## Ga₃Nb₂Hf₃ in P6₃/mcm, r2SCAN lattice parameters and atomic positions
HSE06 + Boltzmann transport with a constant relaxation time results
remark: the same calculation in r2SCAN missed its lab check on Hall coefficients for a constant mean free path; a component's sign depends on the scattering that is assumed
weak-field ordinary Hall coefficient at 295 K with the magnetic field along the a axis: -2.42 ×10⁻¹⁰ m³/C
ordinary Hall coefficient R_0 in the low-field limit (T = 295 K, H ∥ c, negative for electrons): 2.18 ×10⁻¹⁰ m³/C
direction-averaged initial slope dρ_H/dB of the ordinary Hall resistivity at 295 K (negative if electron-like): -0.890 ×10⁻¹⁰ m³/C

## two-atom system of uncharged Nb and Hf in free space, lowest state found, referenced to the free atoms
scalar-relativistic Hartree-Fock results
remark: not checked against measurements; lacks spin-orbit coupling, which matters here
E_int at R = 1.1 Å: 136.7 eV
E_int at R = 1.2 Å: 86.65 eV
E_int at R = 1.3 Å: 55.03 eV
E_int at R = 1.4 Å: 34.92 eV
E_int at R = 1.5 Å: 22.10 eV
E_int at R = 1.6 Å: 13.59 eV

## amorphous InGaZnO_x (In/Ga/Zn molar ratio 2/1/1), Ga atom (bonded to 5 O at 1.80 to 2.14 Å), pristine, quenched model 2
r²SCAN results
remark: such values missed their lab check; a learned potential made the glass
C_Q (e²qQ/h) of ⁷¹Ga: 16.2 MHz
η (EFG): 0.46

## supported Mo_6 cluster on bare TiC(100), most favorable stacked or standing-up configuration
r2SCAN+rVV10 results
minimum intra-cluster Mo-Mo bond length: 2.42 angstrom
nearest-neighbour distance to surface C: 1.98 angstrom
q_B(cluster): 1.14 e
Hirshfeld net spin population N↑ − N↓ of the cluster: 1.6 μ_B
cluster–support adhesion energy, E_adh (gas-phase cluster fixed in the adsorbed geometry as reference, positive for binding): 13.88 eV

## anatase TiO₂ in I4₁/amd, Feᵢ
r²SCAN results
remark: this charge state isn't settled
r_min(Fe–O), charge state q = +6: 1.73 angstrom
r_min(Fe–O), charge state q = +2: 1.96 angstrom

## Mo in Im-3m, unsupported Ø 1.71 nm nanowire with [110] axial orientation, made, 65 atoms/cell
PBEsol on rescaled r2SCAN geometries results
remark: not checked against measurements
energy per atom relative to the bulk crystal at 0 K: 0.766 eV atom⁻¹
(E − E_bulk)/A at 0 K (A the nominal surface area): 3.39 J/m2

## pristine AlN(10-10), N atom (in C2H6N; bonded to 2 C, and to Al of the surface) of the adsorbed product of the step SiMe3(NMe2) → SiMe3* + NMe2*, coverage 1.08 × 10¹⁴ cm⁻²
HSE06 ΔSCF on r2SCAN+rVV10 geometries results
remark: its lab check passed, but had no case like this; the product may have lower forms
N 1s XPS binding energy referred to the vacuum level of the surface before adsorption and calibrated to a single measured peak: 402.16 eV
binding energy offset of the nitrogen 1s photoemission peak from the substrate's own peak: 1.04 eV

## Cu in Fm-3m, cleavage along a (111) plane doped with Mo at Cu sites, molybdenum sheet concentration 4.52/nm², equivalent to 1 in every 4 primitive planar cells, neutral supercell, split at an interlayer distance of 2.06 Å
r²SCAN results
tensile stress across the cleavage plane when rigidly opened by 2.2 Å: 3.83 GPa

## Pca2₁ Hf₀.₅Zr₀.₅O₂ with 6.25% Si on the cation sites, fully relaxed Hf₁₅Zr₁₅Si₂O₆₄ supercell, one special quasi-random structure
r2SCAN+rVV10 results
average effective coordination number of O: 3.0
average length of bonds to O: 2.078 angstrom

## the reaction TaCp(CO)4(g) + 3 Al(CH3)3(g) → Al3Ta(s) + CpH(g) + 5/2 C2H4(g) + 4 CO(g) + 4 CH4(g)
optB88-vdW//rev-vdW-DF2 results
remark: this method missed its lab check, putting depositions too far uphill
electronic energy change of the reaction, ΔE: 3.03 eV
free energy of reaction, ΔG_r, at 200 °C and a partial pressure of 1 bar for each gas: -1.16 eV
free energy of reaction, ΔG_r, at 300 °C and a partial pressure of 1 bar for each gas: -1.98 eV
free energy of reaction, ΔG_r, at 400 °C and a partial pressure of 1 bar for each gas: -2.79 eV

## Cl-covered Si(100) at 13.5 Cl atoms/nm², starting from the clean p(2×2) buckled-dimer surface, reaction HCl(g) → Cl(surface) + 1/2 H2(g), 1.18 nm² surface cell
HSE06//r2SCAN+rVV10 results
remark: r2SCAN+rVV10 missed its lab check on metals; a rebuilt layer, which a real surface needn't reach
average reaction energy from zero to this coverage: -1.02 eV

## Pca2₁ HfO₂ with 6.25% La on cation sites, compensated by vacancies on 1.56% of O sites, (001) epitaxial film, -1% biaxial strain, alloy modeled by one Hf₃₀La₂O₆₃ SQS
GGA-PBEsol results
remark: not checked against measurements
lattice parameter a: 5.206 angstrom
unit-cell edge b: 4.993 angstrom
c-axis lattice constant: 5.123 angstrom

## two-atom system of uncharged O and Bi in free space, lowest state found, referenced to the free atoms
scalar-relativistic ωB97M-V results
remark: not checked against measurements; lacks spin-orbit coupling, which matters here
E_int at R = 0.9 Å: 133.8 eV
E_int at R = 1 Å: 83.95 eV
E_int at R = 1.1 Å: 51.56 eV
E_int at R = 1.2 Å: 29.91 eV
E_int at R = 1.3 Å: 16.06 eV
E_int at R = 1.4 Å: 7.406 eV

## β-Si₃N₄(0001) functionalized with NH₂ at 6.0/nm² and NH at 6.0/nm², band of the antisymmetric Si-N stretch of NH bonded to two Si (one mode per cell) at the reacting site before the step N-H* + Hf(NMe2)4 → N-Hf(NMe2)3* + HNMe2, cell area 1.5 nm²
GGA-PBEsol results
mean bond distance of the stretching bonds: 1.718 angstrom

## reaction WOBr₄(g) + e⁻ → WBr₄(g) + O⁻(g)
r2SCAN-D4//ωB97X-D3(BJ) results
remark: not checked against measurements
thermodynamic threshold (T = 0 K): 4.67 eV

## thermal ALD of PtSi on Si-terminated PtSi(011) (axes b < a < c) from Pt(CH3)2(cod), then SiHCl3, then H2, doses: 10 Pa for 2 s then 100 Pa for 10 s then 100 Pa for 10 s, with 5 s purges, cod: 1,5-cyclooctadiene
a mean-field microkinetic model on RPBE//rev-vdW-DF2 (worse than guessing on published processes) results
remark: this model missed its lab check; growth from the precursor alone may be false; the model has no sink for the precursor's carbon, so any that stays limits growth; some by-products' volatility is assumed; no growth of PtSi, with solid C favoured; that may be false, as this functional puts deposition too far uphill
net areal density of Pt atoms added per cycle at 400 °C: 0.00 atoms/nm²
net areal density of Si atoms added per cycle at 400 °C: 0.00 atoms/nm²

## Si-H cleavage reaction between the HF₂⁻ anion and the native oxide layer on Si in aqueous media (cluster model: Si(OSiH₃)(SiH₃)₂-H), associative attack at 1 molar etchant, with 3 more water molecules included explicitly
LC-ωPBE-D3(BJ)/SMD//B3LYP-D4 results
remark: this method missed its lab check; no saddle was found, so a constrained structure stands in for it
G_rel of the 1st TS (forming Si–F bond, 25 °C, zero at separated reactants): 86.6 kJ/mol

## Zr in P6₃/mmc, S replacing Zr at the I_2 fault, (0001) plane,
RPBE on r2SCAN geometries results
remark: not checked against measurements; the reference site may not be converged; a lower structure may be missing; may be too low, as whole planes slid
segregation energy at the site closest to the fault plane (negative = bound): -0.316 eV
segregation energy at the lowest-energy site near the fault (negative = bound): -0.349 eV

## amorphous SiO₂ with a surface OH density of 4.1 nm⁻², etch step (*O)SiF3 + H2O(g) + H2O(g) → *OH + H2O(g) + SiF3(OH)(g) (H2O breaking the last Si-O back bond, with a second H2O as the proton's relay; once the site has reacted with 2 HF), initial d(Si-F) = 1.56, 1.57, 1.57 Å and d(Si-O) = 1.60 Å at the reacting Si, 1.60 Å bond broken, cell area 1.45 nm²
r2SCAN+rVV10 results
remark: one patch of a glass that a learned potential made; one site of one small amorphous model; the surface is metastable, as it has a lower form
O–H distance of the newly created bond at the product geometry: 0.98 angstrom

## gaseous CrO2H(OiPr), name: hydrido(isopropoxo)dioxochromium
B2GP-PLYP-D3(BJ)//ωB97X-D3(BJ) results
remark: not checked against measurements; the double hybrid and the other functionals disagree; spin-contaminated
AIE (cation rearranges): 9.70 eV
electron affinity (adiabatic): 1.44 eV
vertical photodetachment energy of the anion: 1.67 eV

## monoclinic (P21/c) Hf0.5Zr0.5O2, clamped to the polar phase's (001) plane at -1% biaxial strain, in its own lowest orientation, one quasi-random Hf16Zr16O64 cell
GGA-PBEsol results
remark: not checked against measurements
mean static relative permittivity at constant strain: 18.9
static ε^S_33 in the film frame, long axis along the normal and twofold axis in the plane: 15.8
direction-averaged optical permittivity: 5.16
lowest principal low-frequency permittivity at constant strain, electronic plus ionic: 15.5
intermediate principal component of the static permittivity tensor (clamped): 20.0
largest principal static ε_r at constant strain: 21.1

## RhSc₃C₄ in C2/m, structure optimized with r2SCAN, axes chosen so that b > a > c
GGA-PBEsol results
constant-mean-free-path ρλ (harmonic mean over the three principal axes): 38.1 ×10⁻¹⁶ Ω m²

## conversion of ZnF* + H* to Zn* + HF* over the iridium (111) surface
rev-vdW-DF2 results
remark: the saddle is only one stage's, and another may be higher; DFT didn't follow the whole path
zinc-fluorine distance in the activated complex (bond being broken): 1.96 angstrom
transition-state F–H distance for the bond being formed: 1.27 angstrom
TS imaginary mode frequency with a frozen slab (absolute value): 956 cm^-1
net atomic Bader charges summed over the adsorbate in the transition state: 0.40 e
ΔZPE‡ (forward): -0.08 eV

## •Si≡N3 defect near the interface of Si₃N₄ on polar-face Al₀.₂₅Ga₀.₇₅N, 5.1 Å into the amorphous Si3N4 from interface 2, the N face, (000-1), of Al0.25Ga0.75N against Si3N4, total charge 0, reaction: Si• + HF → Si-F + H
RPBE + transition-state theory with a kT/h prefactor results
remark: one path at one site in one model; a higher saddle may be missing; more than one step, with one saddle converged; not checked against measurements
log10 k_r (s⁻¹, ZPE-corrected, T = 125 °C): 8.2
log10 k_r (s⁻¹, ZPE-corrected, T = 400 °C): 10.3

## SiH₂Br₂(a) → SiH₂Br(a) + Br(a) on the Si-terminated (112) face of the tetragonal polymorph of WSi₂
harmonic transition-state theory on optB88-vdW//rev-vdW-DF2 results
remark: the same calculation in rev-vdW-DF2 missed its lab check on barriers
log10 of the forward rate coefficient in s⁻¹ at 200 °C: 9.8
log10 of the forward rate coefficient in s⁻¹ at 300 °C: 10.2
log10 of the forward rate coefficient in s⁻¹ at 400 °C: 10.5
log10 of the reverse rate coefficient in s⁻¹ per surface site at 300 °C, for unit coverages of the reacting species: -1.8
log10 of the fraction of gas-phase collisions with the surface that lead to reaction at 300 °C: -1.8

## CrB-type PtHf, r²SCAN meta-GGA geometry, axes labelled b, c, a from longest to shortest
r2SCAN + SOC + Boltzmann transport with a constant mean free path results
remark: the same calculation in r2SCAN missed its lab check; the lattice has imaginary phonons at 295 K in one or more functionals
n_H(295 K) from the magnitude of the mean Hall coefficient: 7.75 ×10²² cm⁻³
μ_H(295 K) per nm of mean free path: 0.452 cm²/Vs

## anatase TiO2 with 2 Y for Ti and 1 Mo for Ti in 8 formula units, lowest arrangement found, stress-free, space group P1, the ideal anatase cell's axes a ≤ b
DFT-LDA results
remark: not checked against measurements; the anatase cell is partly reconstructed; includes local shifts around the defects
mean Ti polar displacement along the a axis: 0.001 angstrom
average b-axis polar displacement of titanium atoms: 0.147 angstrom
mean Ti polar displacement along the c axis: 0.013 angstrom

## Rh in Fm-3m, free-standing 0.64 nm diameter [100] nanowire, 9 atoms per repeat
PBEsol on rescaled r2SCAN geometries results
remark: not checked against measurements
energy per atom relative to the bulk crystal at 0 K: 1.654 eV atom⁻¹
(E − E_bulk)/A at 0 K (A the nominal surface area): 3.14 J/m2

## wurtzite GaN in P6₃mc, V_N–Fe_Ga center, charge 0, spin 2, about Cs symmetry, nucleus: N with 3 Ga at 1.92 to 1.95 Å and 1 Fe at 1.99 Å, 1.99 Å from the atom with the most spin
r2SCAN on HSE06 geometries results
remark: in a test radical the isotropic part was over 25% off the all-electron value
¹⁴N isotropic hyperfine coupling constant: 4.63 MHz
¹⁴N anisotropic hyperfine constant b (A∥ = a + 2b): 0.64 MHz

## amorphous Ga-Zn mixed oxide with a molar Ga-to-Zn ratio of 5:1, Ga atom (bonded to 5 O at 1.86 to 2.00 Å), pristine, quenched model 2
r2SCAN with semicore states results
remark: such values missed their lab check; a learned potential made the glass
C_Q (e²qQ/h) of ⁷¹Ga: 6.6 MHz

## NiAs-type BiNi
LAK results
remark: not checked against measurements
product of bulk resistivity and electron mean free path for current along a, with constant mean free path: 8.77 ×10⁻¹⁶ Ω m²
ρ₀λ product along c (constant mean free path approximation): 10.3 ×10⁻¹⁶ Ω m²
directionally averaged resistivity–mean free path product, constant-λ approximation: 9.22 ×10⁻¹⁶ Ω m²

## one Cl atom replacing one O atom in amorphous In-Ga-Zn oxide (In:Ga:Zn atomic ratio 1:3:6), O site, originally CN = 3 with r(O–Ga) = 1.82, 1.83 Å and r(O–Zn) = 1.98 Å
HISS results
remark: a learned potential made the glass; not checked against measurements; one site in one model; the ion has left its site, so it's more like an interstitial near a neutral vacancy
E_c − ε(1+/1−): 0.34 eV